Within DFT-r2SCAN, Na4(SeO4)2·3H2O (Fdd2, no. 43) is found to have a bulk modulus of 34 GPa.
Within DFT-r2SCAN, WMn2P12 (C2/c, no. 15) is found to have an electrons per atom (filled shells, W 5d) of 5.2, a band centre from the valence band top (filled shells, W 5d) of -2.83 eV, an electrons per atom (filled shells, Mn 3d) of 6.2, a band centre from the valence band top (filled shells, Mn 3d) of -1.81 eV, an electrons per atom (filled shells, P 3p) of 3.4 and a band centre from the valence band top (filled shells, P 3p) of -4.86 eV.
Within r²SCAN+rVV10 shifted to the HSE06 gap, C16H28Cl6MnN4 (P-1, no. 2) is found to have a refractive index at long wavelengths of 1.71, an electronic permittivity of 2.91, a refractive index at 589 nm of 1.73, a birefringence at long wavelengths of 0.166, a birefringence at 589 nm of 0.182 and a Abbe number of 37.
BaCu5Al2 (Immm) was studied in DFT-r2SCAN, where its nearest neighbours (Cu–Cu) equals 2.36 Å, its nearest neighbours (Cu–Al) equals 2.42 Å and its nearest neighbours (Ba–Cu) equals 3.27 Å.